First-principles data

Within rVV10, C10H6O6 (#15) (remark: doubtful) is found to have a harmonic average of the effective mass of holes over crystal directions of 3.497 m_e.